First-principles data

PET-OMat-S (machine-learned potential) predicts that chalcopyrite copper gallium ditelluride ([110] axis strained uniaxially by +0.5%) has a strain-induced change in total energy of 0.154 meV atom⁻¹ and a uniaxial stress (tension positive) of 0.338 GPa.